Formula; Symmetry; System; Method; Remark; Result; measured
In2MoO6; P42/mnm; -; r2SCAN meta-GGA; -; "shear modulus 74 GPa; Young's modulus 197 GPa"; -
Ni2Pd4Cu3; I4/mmm; -; r2SCAN meta-GGA; -; volume 12.9 Å³ per atom; -
Cr(SO4)F; C2/c; -; r2SCAN+U; -; bulk modulus 74 GPa; -
MgNpRuO6; P-31c; -; r2SCAN meta-GGA; -; net moment 0.56 μB per atom; -
BaYCuFeO5; P4/nmm; (112) face; r2SCAN+U; -; surface energy 1.02 J/m²; -
ScNi4Si3; Pmmn; compare: mixture; BEEF-vdW; -; "formation energy in BEEF-vdW -0.672 eV per atom; spread of the formation energy over BEEF-vdW's ensemble 0.119 eV per atom; spread of the energy above the mixture of its competing phases 19 meV per atom; share of the ensemble in which it lies below the mixture of its competing phases 45 %"; -
CuNi9O10; P-1; -; r2SCAN+U+rVV10; -; volume 9.1 Å³ per atom; -
ZrWO5; C2/m; -; r2SCAN+rVV10; -; energy of formation -2.88 eV per atom; -
Ca2OSe; P4/nmm; -; r2SCAN meta-GGA; -; energy of formation -2.48 eV per atom; -
Ga6B; R-3m; -; r2SCAN meta-GGA; -; net moment 0.00 μB per atom; -
Li2VF6; P42/mnm; -; r2SCAN+U; -; bulk modulus 57 GPa; -
CuNi4O5; C2/m; -; r2SCAN linear response, Monte Carlo; -; Néel temperature by linear response 376 K; -
elemental sulfur; I4mm; -; rev-vdW-DF2; -; computed band gap 2.46 eV; S (Fddd): band gap 2.65 eV (direct)
Zr3N; Pnma; -; r2SCAN meta-GGA; -; "shear modulus 68 GPa; Young's modulus 174 GPa"; -
Ba2Sr3(BO3)3Cl; C2221; -; r2SCAN meta-GGA; -; "shear modulus 29 GPa; Young's modulus 78 GPa"; -
NiAl2O3(O2); P21/c; -; r2SCAN+U; -; volume 8.8 Å³ per atom; -
Mg2Cr5C3; P21/m; -; r2SCAN meta-GGA; -; density 4.88 g/cm³; -
ScGa3O6; Ia-3; -; r2SCAN meta-GGA; -; energy of formation -2.45 eV per atom; -
inverse Heusler Mn2RuGa; -; -; r2SCAN meta-GGA; -; energy of formation -0.29 eV per atom; -
Co4Ni4Pd; Cmcm; -; r2SCAN+DMFT at 600 K with a fixed double counting; -; magnetic ions' share of the states at the poorer edge of the gap by DMFT, taken as 0 if there is no gap or a wide band sets it 0.00 %; -
Nb4VCo3N; R-3m; -; GGA-PBEsol; -; "density 8.71 g/cm³; energy above competing phases 32 meV/atom; states at Fermi level 1.01 per eV per atom"; -
NaCo(CO3)2; R-3; -; r2SCAN+U; -; "density 3.46 g/cm³; energy above competing phases -15 meV/atom"; -
Fe8Ti3O18; P3; -; r2SCAN+U; -; "shear modulus 87 GPa; Young's modulus 226 GPa"; -
TlBaF5; Pbcm; -; r2SCAN+rVV10; -; energy of formation -2.98 eV per atom; -
Al3RhO6; R-3; -; r2SCAN+rVV10; -; "density 4.99 g/cm³; cohesive energy 6.02 eV/atom"; -
Gd3Al5O12 garnet; -; -; r2SCAN meta-GGA; the magnetic order is undecided; net moment 0.00 μB per atom; -
LaAgMgSe3; Pnma; -; r2SCAN+rVV10; -; "density 5.92 g/cm³; energy above competing phases 48 meV/atom; cohesive energy 4.35 eV/atom"; -
Hg2SnSe2; R-3m; no spin; r2SCAN+rVV10; -; volume 24.9 Å³ per atom; -
Nd2EuVSe6; Pnnm; -; r2SCAN meta-GGA; -; "density 6.46 g/cm³; energy above competing phases 40 meV/atom; states at Fermi level 0.62 per eV per atom"; -
Sr2Al2HfO7; P-421m; -; r2SCAN meta-GGA; -; bulk modulus 92 GPa; -
YCu5O4; P2/c; -; r2SCAN meta-GGA; -; energy of formation -1.31 eV per atom; -
RuIr2O6; P42/mnm; double counting: fixed, bands: pbesol, kelvin: 600; PBEsol+DMFT at 600 K with a fixed double counting; -; magnetic ions' share of the states at the poorer edge of the gap by DMFT, taken as 0 if there is no gap or a wide band sets it 0.00 %; -